First-principles data

[r2SCAN ΔSCF] amorphous InGaZnO4, In atom (neighbours O at 2.09, 2.09, 2.15, 2.17 and 2.23 Å; nearest metal Ga at 3.20 Å; 2.42 Å from the defect) at interstitial H (charge +1; as a hydroxyl; nearest metals In at 2.4 Å, In at 2.6 Å, Ga at 2.9 Å, In at 3.0 Å and Ga at 3.1 Å) (remark: not checked against measurements; a learned potential made the glass; without the cell's charged background, about 0.2 eV higher per unit of positive charge): EB(In 3d) − ⟨EB(In 3d, defect-free film)⟩ = 0.47 eV
[HSE] alpha-quartz SiO2 (space group #154), silver interstitial, spin magnetic moments of 1 and 0 μB in charge states 0 and -1, respectively, metastable in charge state -1 (remark: one charge is never the lowest (negative U); such values missed their lab check): 0 K emission peak width (FWHM) for capture of a VBM hole by the -1 charge state = 0.64 eV
[r2SCAN+rVV10] a free-standing (210) film of 3 cation layers cut from antipolar orthorhombic (Pbca) HfO2, indexed on a 10.0 × 5.2 × 5.0 Å cell, bare (remark: not checked against measurements; it may have no barrier to the lower form; only metastable): avg. O bond length (O CN = 2, lower-E_vac side) = 2.01 Å, average net charge from Bader partitioning for oxygen bonded to 2 cations at the surface with the lower vacuum energy level = -1.25 e, avg. O bond length (O CN = 3, lower-E_vac side) = 2.11 Å, average net charge from Bader partitioning for oxygen bonded to 3 cations at the surface with the lower vacuum energy level = -1.31 e